DFT results

Compound & Space group & Functional & Magnetic moment [μB per atom] \\
\hline
Al$_4$Hg & R-3m & DFT (r2SCAN) & 0.00 \\
CsY14Ge12Te2 & Immm & DFT (r2SCAN) & 0.00 \\
GaW$_3$ & Pmna & DFT (r2SCAN) & 0.00 \\
Sc$_{33}$As$_8$S$_{32}$ & C2/m & r2SCAN+rVV10 & 0.00 \\
SnKAs & P-3m1 & r2SCAN+rVV10 & 0.00 \\
YLaI$_2$Cl$_4$ & R32 & hybrid DFT (HSE06) & 0.00 \\
Na$_2$C$_{13}$(BH$_4$) & P3 & optB86b-vdW & 0.00 \\
Sc$_{36}$NaAs$_{32}$Te$_8$ & P3m1 & r2SCAN+rVV10 & 0.00 \\